Simulation summary

According to HISS, a (0001) film of Ba2NiF6 (about 9 Å thick (on the ordered crystal's own axes), with Sr for the outermost Ba) has a total magnetic moment per atom of 0.22 Bohr magnetons per atom.
At the DFT-PBEsol level, a (110)-oriented film of IrCoCuAl (film thickness ~8 Å) shows a total magnetic moment per atom of 0.36 Bohr magnetons per atom.
According to r2SCAN+rVV10, HfMoO$_4$(100) (Cmmm, #65) (thickness t = 13.4 Å) has a total magnetic moment per atom of 0.33 Bohr magnetons per atom.
According to DFT (r2SCAN), Cs$_2$ScCoBr$_6$ (P-3m1, #164) has a total magnetic moment per atom of 0.20 Bohr magnetons per atom.
According to DFT (r2SCAN), rutile vanadium(IV) oxide(101) (P4$_2$/mnm, #136) (thickness t = 11.9 Å) has a total magnetic moment per atom of 0.33 Bohr magnetons per atom.
At the DFT (r2SCAN) level, Co$_2$Pt (Pnma, #62) shows a total magnetic moment per atom of 1.42 Bohr magnetons per atom.
According to HSEsol, WCo$_8$(001) (I4/mmm, #139) (thickness t = 5.2 Å) has a total magnetic moment per atom of 1.37 Bohr magnetons per atom.
At the DFT-PBEsol level, MnRuIrGe(110) (F-43m, #216) (thickness t = 6.3 Å) shows a total magnetic moment per atom of 0.79 Bohr magnetons per atom.
At the r2SCAN+rVV10 level, CoNi$_2$Cu$_5$ (R3m, #160) shows a total magnetic moment per atom of 0.36 Bohr magnetons per atom.
At the mBEEF level, NpPd$_2$Ge$_2$(100) (I4/mmm, #139) (thickness t = 6.2 Å) shows a total magnetic moment per atom of 0.89 Bohr magnetons per atom.
According to sX-LDA, a nanosheet of NpOI (P4/nmm, #129) (3L) has a total magnetic moment per atom of 1.33 Bohr magnetons per atom.
At the DFT (r2SCAN) level, MnTiVS$_4$(010) (Cm, #8) (thickness t = 4.9 Å) shows a total magnetic moment per atom of 0.95 Bohr magnetons per atom.
At the BEEF-vdW level, a (10-11)-oriented film of V$_7$Co$_6$ (~8 Å thick, outermost Co replaced by Ni) (remark: doubtful: the cells may differ in a second way, such as a distortion that only some of them made, so their differences needn't come from the stated change) shows a total magnetic moment per atom of 0.28 Bohr magnetons per atom.
According to SCAN, Ti$_3$VN$_4$ (Pm-3m, #221) has a total magnetic moment per atom of 0.24 Bohr magnetons per atom.
At the DFT (r2SCAN) level, Mn$_2$ZnO$_6$(10-11) (P-31m, #162) (thickness t = 11.9 Å) shows a total magnetic moment per atom of 0.44 Bohr magnetons per atom.
At the DFT-PBEsol level, Ca$_2$CuFeO$_3$S (P4/nmm, #129) (remark: doubtful: a reported test of magnetic order or of stability may not show what is said of it) shows a total magnetic moment per atom of 0.48 Bohr magnetons per atom.